Sc4Hf9S24 in C2/m | r2SCAN+rVV10 | calculated least direct gap: 0.92 eV